Computed values

## HfZr2C (Cmmm)
LAK results
remark: doubtful: it includes the strain energy of another functional's geometry
E_f: -0.45 eV/atom

## NiAu5Sn6 (#148)
PET-OMat-S (machine-learned potential) results
cell volume per atom: 22.7 A^3/atom

## AgSbSn (#107)
DFT (r2SCAN) results
mean density of states in a window of roughly ±0.2 eV centred on EF: 0.449 states/eV per atom
polarization-averaged intraband plasma energy: 7.571 eV
in-plane Drude plasma frequency: 8.292 eV
c-axis Drude plasma frequency: 5.867 eV
direction-averaged ρλ: 10.21 10⁻¹⁶ Ω m²
ab-plane ρ × λ: 8.868 10⁻¹⁶ Ω m²

## SrCaZnN2 (I4mm)
GLLB-SC results
CBM effective mass: 0.42 m_0

## MgCoGe (#129)
PET-OMAD-S (machine-learned potential) results
cell volume per atom: 15.0 A^3/atom

## CsRbSn2O3 (#166), at 4.5 GPa
SevenNet-l3i5 (machine-learned potential) results
cell volume per atom: 22.5 A^3/atom

## Al5AsSb4 (#160), -2.4% biaxial strain in the (0001) plane
DFT (r2SCAN) results
a: 4.201 angstrom
lattice constant c: 53.37 angstrom
D_calc: 4.256 g/cm^3
mean nearest-neighbour distance: 2.578 angstrom
smallest first-neighbour distance of aluminum: 2.465 angstrom
largest Al–ligand distance in the first coordination shell: 2.669 angstrom

## YLuO2H2 (#115)
DFT (PBEsol) results
static dielectric constant: 15.8

## HgSc2SeTe3 (#1)
DFT (PBEsol) results
lowest q = 0 optical phonon frequency ν_opt (minus sign if imaginary): 24.94 cm⁻¹
one-third of the trace of the high-frequency dielectric tensor: 9.096
static refractive index n(0) averaged over directions: 3.016

## CaScCu2Pb2 (#164)
DFT (PBEsol) results
lowest q = 0 optical phonon frequency ν_opt (minus sign if imaginary): 56.03 cm⁻¹

## niobium gallium carbide (Nb2GaC) (#160)
WC results
cell volume per atom: 14.2 A^3/atom

## Zr2SnSe3Te3 (#156)
DFT (LDA) results
remark: doubtful
mean density of states in a window of roughly ±0.2 eV centred on EF: 0.272 states/eV per atom

## LaHfNi (#129)
DFT (PBEsol) results
second-order elastic constant C33: 134.9 GPa
second-order elastic constant C44: 17.60 GPa
polarization-averaged intraband plasma energy: 4.621 eV
in-plane Drude plasma frequency: 4.325 eV
c-axis Drude plasma frequency: 5.162 eV
direction-averaged ρλ: 11.17 10⁻¹⁶ Ω m²

## Ti6Ga2N (#139)
DFT (LDA) results
remark: doubtful: it includes the strain energy of another functional's geometry
E_f: -0.80 eV/atom

## Ti2Co3Al (Cmmm)
rVV10 results
mean density of states in a window of roughly ±0.2 eV centred on EF: 0.562 states/eV per atom
degree of spin polarisation around EF: 57.87 %
max. atomic spin moment ms: 0.803 μ_B

## SrZnGa2O5 (#5)
SevenNet-0+D3(BJ) (machine-learned potential) results
lowest q = 0 optical phonon frequency ν_opt (minus sign if imaginary): 44.55 cm⁻¹

## MgCd2Zn3Te6 (#8)
DFT (r2SCAN) results
hole conductivity effective mass (directional harmonic mean): 0.270 m_0

## LiTiPtTl (F-43m)
DFT (PBEsol) results
cell volume per atom: 16.0 A^3/atom

## InAl3As3P (P3m1)
DFT (PBEsol) results
remark: without LO-TO splitting
top zone-centre optical mode: 419 cm⁻¹

## In7As2Sb5 (#160)
DFT (LDA) results
remark: doubtful: it includes the strain energy of another functional's geometry
E_f: -0.11 eV/atom

## LaMnSi3 (#107)
hybrid DFT (HSE06) results
bulk modulus B0: 106 GPa

## Sr3Al2As3P (#5), +2.4% uniaxial strain along [100], other dimensions held
hybrid DFT (HSE06) results
lowest q = 0 optical phonon frequency ν_opt (minus sign if imaginary): 55.87 cm⁻¹

## K4AuI2Cl (#10)
DFT (PBEsol) results
cell volume per atom: 38.0 A^3/atom

## Zr2PtS4Se2 (#156)
optB88-vdW results
CBM effective mass: 0.66 m_0